Simulation summary

Formula & Space group & Method & Result \\
\hline
AlNbO$_4$ & C2/m, monoclinic & r²SCAN & average vibrational frequency of the aluminum atoms 395 cm^-1; average vibrational frequency of the niobium atoms 279 cm^-1; average vibrational frequency of the oxygen atoms 477 cm^-1 \\
Na$_4$O$_5$U & I4/m, tetragonal & r²SCAN & average vibrational frequency of the sodium atoms 212 cm^-1; average vibrational frequency of the uranium atoms 159 cm^-1; average vibrational frequency of the oxygen atoms 375 cm^-1 \\
Cu$_2$F$_6$In & Pnnm, orthorhombic & r²SCAN & average vibrational frequency of the copper atoms 158 cm^-1; average vibrational frequency of the indium atoms 170 cm^-1; average vibrational frequency of the fluorine atoms 263 cm^-1 \\
Br$_6$Na$_2$Te & R$\bar{3}$, rhombohedral & r2SCAN+rVV10 & average vibrational frequency of the sodium atoms 148 cm^-1; average vibrational frequency of the tellurium atoms 136 cm^-1; average vibrational frequency of the bromine atoms 94 cm^-1 \\
Mn$_2$S$_4$V & P$\bar{1}$, triclinic & r²SCAN & ⟨ω$_{ph}$⟩ 221 cm^-1; Debye characteristic temperature from the first moment of the phonon spectrum 425 K; maximum phonon gap 0 cm^-1; phonon zero-point energy E$_{ZP}$ 41.2 meV/atom; isochoric specific heat capacity (298 K) 0.543 kJ/(kg K) \\
double perovskite Ca$_2$FeO$_6$Os & - & r2SCAN+U & average vibrational frequency of the calcium atoms 214 cm^-1; average vibrational frequency of the iron atoms 231 cm^-1; average vibrational frequency of the osmium atoms 192 cm^-1; average vibrational frequency of the oxygen atoms 423 cm^-1 \\
CaIn$_2$O$_6$Ti & R3, rhombohedral & r²SCAN & average vibrational frequency of the calcium atoms 241 cm^-1; average vibrational frequency of the indium atoms 167 cm^-1; average vibrational frequency of the titanium atoms 301 cm^-1; average vibrational frequency of the oxygen atoms 417 cm^-1 \\
Mn2Ge3O8 & C2/m & r2SCAN+U & average vibrational frequency of the manganese atoms 193 cm^-1; average vibrational frequency of the germanium atoms 284 cm^-1; average vibrational frequency of the oxygen atoms 490 cm^-1 \\
MgFeScO4 & Imma & r2SCAN+U & average vibrational frequency of the magnesium atoms 331 cm^-1; average vibrational frequency of the iron atoms 264 cm^-1; average vibrational frequency of the scandium atoms 296 cm^-1; average vibrational frequency of the oxygen atoms 440 cm^-1 \\
MgCl$_2$·H$_2$O & Pnma, orthorhombic & r2SCAN+rVV10 & average vibrational frequency of the magnesium atoms 260 cm^-1; average vibrational frequency of the oxygen atoms 390 cm^-1; average vibrational frequency of the hydrogen atoms 1615 cm^-1; average vibrational frequency of the chlorine atoms 172 cm^-1 \\
Br$_3$CuK$_2$ & Pnma, orthorhombic & r2SCAN+rVV10 & average vibrational frequency of the potassium atoms 113 cm^-1; average vibrational frequency of the copper atoms 95 cm^-1; average vibrational frequency of the bromine atoms 96 cm^-1 \\
B20 NiSi & P213 & r²SCAN & average vibrational frequency of the nickel atoms 175 cm^-1; average vibrational frequency of the silicon atoms 298 cm^-1 \\